First-principles data

When the ilmenite-type ZnTiO$_{3}$ (0001) surface (R$\bar{3}$) (slab: large) is calculated with DFT-r2SCAN, the adsorption energy of NH3 by the try's functional is -1.07 eV.